Al3P2As [I-4m2], +1.5% biaxial strain in the (001) plane by r2SCAN -> relative change in the (001) interplanar spacing -1.480 %
BaZrS<sub>3</sub> [R-3c] by PBEsol -> ΔH<sub>f</sub> -1.90 eV atom⁻¹
IrCuZn4Si2 [P-6m2] by mBEEF -> ΔH<sub>f</sub> -0.10 eV atom⁻¹
L12 NbRh<sub>3</sub>, +3% biaxial strain parallel to (110), zero out-of-plane strain by r2SCAN -> mean nearest-neighbour distance 2.734 Å, shortest Rh–neighbor distance in the first coordination shell 2.734 Å, longest Rh–neighbour distance in the first coordination sphere 2.816 Å
ordered Zr<sub>0.5</sub>Ti<sub>0.5</sub>Si<sub>2</sub> [Amm2] by WC -> density of electronic states g(E) within roughly 0.2 eV on either side of the Fermi level 0.238 states/eV per atom
Pb3GeO6 [R-3] by TASK -> hole conductivity effective mass (directional harmonic mean) 1.153 mₑ
Zn<sub>3</sub>Al<sub>3</sub>Sb<sub>2</sub>AsSe<sub>3</sub> [Cm] by LDA -> effective mass of electrons 0.10 mₑ
Sr<sub>6</sub>Ag<sub>3</sub>AlSn<sub>2</sub> [C2], -1% strain applied along the [001] axis by PBEsol -> density of electronic states g(E) within roughly 0.4 eV on either side of the Fermi level 0.695 states/eV per atom, energy relative to the unstrained structure 0.378 meV/atom, uniaxial tensile stress (negative in compression) -0.456 GPa